Calculated properties

nickel monoaluminide [Pm3̄m], freestanding [100]-oriented nanowire, 2.33 nm in diameter,, 104 atoms per repeat, as Al52Ni52, 300 K, current along the wire by RPBE on rescaled r2SCAN geometries (remark: not checked against measurements) → G_ball 41.7 G₀, ballistic conductance per unit cross-sectional area 0.732 ×10¹⁵ S/m², conductance per unit cross section relative to bulk in the ballistic limit 0.758, electrical conductivity normalized to the bulk value for the same constant relaxation time 0.436
a-InGaZnO (In:Ga:Zn = 1:4:1), Zn atom (neighbours O at 1.91, 1.96, 2.02 and 2.08 Å; nearest metal Ga at 2.80 Å), defect-free, quenched sample 7 by r²SCAN (remark: not checked against measurements; a learned potential made the glass) → initial-state Zn 1s core-level binding energy shift relative to the Zn average in the defect-free film 0.28 eV
hafnium zirconate [Pc], Vac_O–La_Zr complex, on the O site with 1 Hf + 2 Zr neighbours at a mean 2.11 Å, net spin 1 μB at charge -2 and 0 μB at charge -3 by HSE06 + one-dimensional multiphonon theory (remark: one charge is never the lowest (negative U); such values missed their lab check badly, and real capture can be far faster) → electron capture cross section by direct multiphonon emission at 300 K for the defect in charge state -2 4.3e-19 cm², electron capture cross section by direct multiphonon emission at 150 K for the defect in charge state -2 3.8e-20 cm², electron capture cross section by direct multiphonon emission at 450 K for the defect in charge state -2 1.3e-18 cm², electron trapping coefficient at 300 K via direct multiphonon emission, trap charge state -2 prior to capture 3.8e-12 cm³/s, thermal activation energy of σn near 300 K, electron capture at q = -2 0.08 eV
a-InGaZnO (In:Ga:Zn = 2:2:1), O atom (of a hydroxyl; neighbours In at 2.32 Å (which has 6 O), In at 2.34 Å (5 O), In at 2.35 Å (6 O); H at 0.989 Å; 0.99 Å from the defect) at interstitial H (charge +1; as a hydroxyl; nearest metals In at 2.7 Å, Zn at 2.9 Å, In at 3.0 Å, Zn at 3.0 Å and In at 3.0 Å) by LAK ΔSCF on r2SCAN geometries (remark: a learned potential made the glass; includes a lasting rearrangement of the glass; without the cell's charged background, about 0.2 eV higher per unit of positive charge) → O 1s core-level binding energy shift relative to the O average in the defect-free film 0.42 eV
ScCp adsorbed on Al/Sc-terminated Al3Sc(111) precovered with 6.9 Sc per nm², 1.16 nm² cell by optB88-vdW//rev-vdW-DF2 (remark: the same calculation in rev-vdW-DF2 missed its lab check on clean surfaces) → formation energy E_f with respect to solid scandium and gaseous CH₄ and H₂ 2.78 eV, adsorption energy difference from the bare surface (positive if weaker) -0.74 eV
zinc-blende SiGe [F-43m], Co on Si's site, an ordered alloy, charge 0, spin 1/2, about C3v symmetry, nucleus: Si with 4 Ge at 2.39 to 2.41 Å, 3.97 Å from the atom with the most spin, mean of 3 alike by PBEsol on HSE06 geometries (remark: another electronic state than HSE06's; may be spin-contaminated; the isotropic part lacks core polarization) → ²⁹Si a_iso -22.4 MHz, A_dip(²⁹Si) (A∥ = A_iso + 2A_dip) -3.38 MHz
Nb diffusion in bulk hcp Ru by RPBE (remark: the same calculation in r2SCAN missed its lab check) → activation energy of diffusion, Ea, with any defect formation energy included 4.72 eV
α-cristobalite SiO₂ (101) with silanol number αOH = 4.9 nm⁻² (single silanols), C atom (in a molecule with no bond to the surface; bonded to 3 H and C; one of 2 alike) of intact adsorbed HNEt2, coverage 0.61 per nm² by r2SCAN ΔSCF on r2SCAN+rVV10 geometries (remark: its lab check passed, but had no case like this; at best metastable, as a reacted form is lower) → C 1s binding energy (referenced to the vacuum level of the adsorbate-free surface, calibrated to one measured line) 290.50 eV
MgO [Fm-3m], Fe on Mg's site, charge -1, spin 3/2, about D2h symmetry, nucleus: Mg with 6 O at 2.00 to 2.11 Å, 4.22 Å from the atom with the most spin, mean of 4 alike by HSE06 → ²⁵Mg nuclear quadrupole coupling constant -5.26 MHz, quadrupole asymmetry parameter 0.03, spin-up minus spin-down electron count in the atom's Voronoi cell 0.003 electrons, spin-up minus spin-down s occupation in the atom's PAW sphere 0.001 electrons, PAW-sphere p spin population of the atom 0.001 electrons
bulk HfF₄ crystal [C2/c], etch reaction HfF4(s) + H2O(g) → HfF3(OH)(g) + HF(g) by rev-vdW-DF2//r2SCAN+rVV10 (remark: only r2SCAN+rVV10 has a lab check's verdict) → overall ΔE per removed atom 2.45 eV
bare Si(001)-2×1, band of the Ge-Si stretch of SiH2 bonded to Ge and Si (mixed with the rock of SiH2 bonded to Ge and Si; rock of SiH3 bonded to Si; 2 modes per cell) at the reacting site after the step Si2H6(g) → Si2H5* + H* (at neighbouring atoms of two dimers in one row (bare Si and bare Ge)), 2.4 nm² cell by r2SCAN+rVV10 (remark: the product may have lower forms; less sure, as it couples to atoms that were held) → proportion of the band due to the named motion 39 %
splitting by OH⁻ dissolved in water of the Si-Si bond between adjacent SiH₂ units of the ring SiH₂(SiH₂)₄ (a cluster standing in for amorphous silicon), 3 further explicit waters, etchant at 1 mol/L, associative path by ωB97M-V/C-PCM//B3LYP-D4 (remark: this method missed its lab check; the change with temperature is unreliable) → log10 of the Eyring rate constant per bond (s⁻¹) at 80 °C and 1 M etchant 4.0
4H-SiC [P63mc], La on Si's site, 4H polytype, quasi-cubic (k) Si site, neutral, 1 unpaired electron, 1e20 defects/cm³, averaged over directions by r2SCAN + T-matrix and Boltzmann transport (remark: this method missed its lab check; leaves out scattering by the defect's spin or reorientation) → κL (300 K, defect mass perturbation only) 159 W/(m·K), phonon thermal conductivity at 300 K with defect-induced force-constant changes but no mass difference 156 W/(m·K)
pristine Cu(111), Co atom (in C11H10Co2O5; bonded to 4 C, and to 3 Cu of the surface) of the adsorbed product of the step CCTBA → CO* + C11H10Co2O5* (CCTBA dissociates at its Co-C bond), coverage 1.14 per nm² by RPBE ΔSCF on r2SCAN+rVV10 geometries (remark: its lab check passed, but had no case like this; its calibration, in a metal, may not carry over; the product may have lower forms; less sure for a transition metal in a compound) → BE(Co 2p3/2) relative to the Fermi edge with single-line experimental calibration 779.32 eV
cyclo[C(CH₃)(SiCl)CHCHCHCH]* → MeCp* + SiCl* on Si-terminated PtSi(011) (b < a < c) by harmonic transition-state theory on RPBE//rev-vdW-DF2 → log10 kb (s⁻¹ per site, unit coverages) at 300 °C 6.9
bare β-Ga₂O₃ (010) surface, Cl atom (in Cl3Ti; bonded to Ti) of the adsorbed product of the step TiCl4 → TiCl3* + Cl*, coverage 0.73 per nm² by PBEsol ΔSCF on r2SCAN+rVV10 geometries (remark: its lab check passed, but had no case like this; the surface is metastable, as it has a lower form; the product may have lower forms) → Cl 2p3/2 binding energy (referenced to the vacuum level of the adsorbate-free surface, calibrated to one measured line) 204.99 eV